Calculated properties

With r2SCAN, we obtain for Sc3GaAl2 (P4/mmm) a plasma frequency of 3.49 eV, a rms Fermi velocity of 4.84 ×10⁵ m/s, a resistivity times mean free path of 21.0 ×10⁻¹⁶ Ω m², a lowest plasma frequency of 3.45 eV, a highest plasma frequency of 3.51 eV and a resistivity times mean free path along best axis of 20.7 ×10⁻¹⁶ Ω m².